Calculated properties

Task: estimate the WC result for Hg2SrTl in Fm-3m, No. 225.
Answer: calculated band gap 0.00 eV